Calculated properties

r2SCAN run on tetragonal Hf₂Cd in No. 139 finished: mean density of states in a window of roughly ±0.2 eV centred on E_F = 0.548 states/eV per atom, average electron speed at the Fermi level = 3.844 10⁵ m/s
PBEsol run on trigonal ordered Sn₀.₅Ge₀.₂₅Si₀.₂₅ in No. 156, uniaxial [0001] strain of +3%, laterally clamped finished: mean density of states in a window of roughly ±0.2 eV centred on E_F = 0.270 states/eV per atom
r2SCAN+D3(BJ)-ATM run on trigonal WVS₃Se in No. 156 finished: mean density of states in a window of roughly ±0.2 eV centred on E_F = 0.167 states/eV per atom, spin polarisation in the vicinity of the Fermi level = -56.12 %, highest spin moment of any atom = 0.888 μB
PBEsol run on TiNi4Al in F-43m, -2.4% biaxial strain in the (001) plane finished: mean density of states in a window of roughly ±0.2 eV centred on E_F = 0.844 states/eV per atom, total energy per atom referenced to zero strain = 13.21 meV per atom, half-trace of the in-plane stress tensor (compression negative) = -7.261 GPa
PBE+D3(BJ) run on Bi2Cd in I4/mmm finished: mean density of states in a window of roughly ±0.2 eV centred on E_F = 0.568 states/eV per atom
rev-vdW-DF2 run on Ge4SnC3 in P3m1 finished: mean density of states in a window of roughly ±0.2 eV centred on E_F = 0.225 states/eV per atom
optB86b-vdW run on hexagonal TiNiSi in No. 189 (remark: doubtful) finished: mean density of states in a window of roughly ±0.2 eV centred on E_F = 0.421 states/eV per atom
r2SCAN run on RuNiAl4 in R-3m, on the lattice of RuNiSi4 finished: mean density of states in a window of roughly ±0.2 eV centred on E_F = 0.476 states/eV per atom
r2SCAN run on WSnS4 in Cmmm, at 3 GPa finished: mean density of states in a window of roughly ±0.2 eV centred on E_F = 0.376 states/eV per atom
PBEsol run on tetragonal MgFeO₂ in No. 123 finished: mean density of states in a window of roughly ±0.2 eV centred on E_F = 0.441 states/eV per atom, average electron speed at the Fermi level = 3.946 10⁵ m/s, spin polarisation in the vicinity of the Fermi level = -58.76 %, highest spin moment of any atom = 2.527 μB
PBEsol run on trigonal Cu₂AsBr in No. 156, -3% strain applied along the [112̄0] axis finished: mean density of states in a window of roughly ±0.2 eV centred on E_F = 0.325 states/eV per atom, average electron speed at the Fermi level = 5.382 10⁵ m/s, total energy per atom referenced to zero strain = 1.121 meV per atom, uniaxial stress (tension positive) = -0.628 GPa
PBEsol run on TaRuCo2 in P4/mmm, +3.6% shear strain between [110] and [001] finished: mean density of states in a window of roughly ±0.2 eV centred on E_F = 1.077 states/eV per atom, average electron speed at the Fermi level = 3.113 10⁵ m/s
revPBE run on tetragonal AuSn₂ in No. 139 (remark: doubtful: the k-mesh, or the interpolation on it, may be too coarse) finished: mean density of states in a window of roughly ±0.2 eV centred on E_F = 0.344 states/eV per atom, average electron speed at the Fermi level = 9.795 10⁵ m/s
r2SCAN run on orthorhombic Ag₄Cu₃In₃ in No. 38, under 10 GPa finished: mean density of states in a window of roughly ±0.2 eV centred on E_F = 0.248 states/eV per atom
LDA run on monoclinic AgGaSSe in No. 6, -2.25% biaxial strain parallel to (010), zero out-of-plane strain (remark: doubtful) finished: mean density of states in a window of roughly ±0.2 eV centred on E_F = 0.335 states/eV per atom
r2SCAN+rVV10 run on trigonal Hf₂TaS₃Se₃ in No. 156, under biaxial strain of -1.2% in the (0001) plane finished: mean density of states in a window of roughly ±0.2 eV centred on E_F = 0.263 states/eV per atom
PBEsol run on cubic Li₃WF₆ in No. 225 finished: mean density of states in a window of roughly ±0.2 eV centred on E_F = 1.559 states/eV per atom
r2SCAN run on cubic Y₃InP₄ in No. 221 finished: mean density of states in a window of roughly ±0.2 eV centred on E_F = 0.155 states/eV per atom, Hill shear modulus = 53.63 GPa, Young's modulus (Voigt–Reuss–Hill average) = 133.4 GPa, c11 = 187.2 GPa, c12 = 36.73 GPa, c44 = 42.65 GPa
rev-vdW-DF2 run on CdGe2SiTe5 in P3m1, -2.4% biaxial strain in the (0001) plane finished: mean density of states in a window of roughly ±0.2 eV centred on E_F = 0.543 states/eV per atom, half-trace of the in-plane stress tensor (compression negative) = -1.136 GPa
BLYP run on CrCdTe2 in R3m finished: mean density of states in a window of roughly ±0.2 eV centred on E_F = 0.571 states/eV per atom, average electron speed at the Fermi level = 3.076 10⁵ m/s, spin polarisation in the vicinity of the Fermi level = 100 %, highest spin moment of any atom = 4.127 μB
SCAN run on trigonal SnNb₃C₂Ge₂ in No. 156 finished: mean density of states in a window of roughly ±0.2 eV centred on E_F = 0.685 states/eV per atom
PBEsol run on D03 Cu₃Sn finished: mean density of states in a window of roughly ±0.2 eV centred on E_F = 0.211 states/eV per atom, average electron speed at the Fermi level = 12.42 10⁵ m/s, total-energy difference E − E_Pmmn = 62.80 meV per atom
PBEsol run on tetragonal TaNbS₂F₄ in No. 123, -3% strain applied along the [100] axis finished: mean density of states in a window of roughly ±0.2 eV centred on E_F = 0.409 states/eV per atom, total energy per atom referenced to zero strain = 16.68 meV per atom, uniaxial stress (tension positive) = -9.492 GPa
PBEsol run on orthorhombic W₃Pt₂Al₄ in No. 21 finished: mean density of states in a window of roughly ±0.2 eV centred on E_F = 0.712 states/eV per atom